formula  space group  system  method  remark  result
trigonal Li₇O₃F  P3̄m1  -  r2SCAN  -  density 2.11 g/cm³; energy above competing phases 16 meV/atom; cohesive energy 4.04 eV/atom
(112̄0) rhombohedral NpMo₆S₈ surface  R3̄  -  RPBE  on (11−20), C next to Mo, O to Np  energy of CO2's fragments side by side in RPBE -0.28 eV
(100) tetragonal CsCuWTe₄ surface  I4̄  -  r2SCAN  -  surface energy 0.11 J/m²
Na2Th2Ir5Si5  P4/nmm  (001) surface  r2SCAN  -  surface energy 0.25 J/m²
tetragonal LaYCu₂O₂Se₂  P4mm  -  r2SCAN  -  volume 17.3 Å³ per atom
monoclinic Li₃Ag₂AuGa₄Al₂O₁₂  C2/m  -  r2SCAN  -  energy above competing phases 24 meV/atom
rhombohedral GaSeBr  R3m  -  HSE06+D3  -  net magnetic moment 0.00 μB per atom
cubic HfRh₃B  Pm3̄m  -  r2SCAN  -  formation energy -0.82 eV per atom
tetragonal SrRu₂As₂  I4/mmm  -  HSE06  -  net magnetic moment 0.00 μB per atom
trigonal Ga₄Sb₃As  P3m1  -  r²SCAN+rVV10  -  net magnetic moment 0.00 μB per atom
orthorhombic Mg₃B₂N₄  Ccce  point defect Li_Mg  r²SCAN, against HSE06's band edges  -  defect's acceptor level, above the valence-band top 1.85 eV; defect's deepest level, from the nearer band edge 1.85 eV
cubic RbBa₃Zr₄O₁₂  Im3̄m  point defect V_O×  r2SCAN  -  change of the net moment by a vacancy -2.53 μB
Sc3GaO6  R-3  (11-23) surface  r2SCAN  -  surface energy 1.45 J/m²
monoclinic ScNb₂N₃  C2/m  -  r2SCAN  -  formation energy -1.55 eV per atom
monoclinic CuVO₃  C2/c  -  r²SCAN+U  -  formation energy -1.80 eV per atom
LiCu3  Pm-3m  -  r2SCAN  -  shear modulus 40 GPa; Young's modulus 107 GPa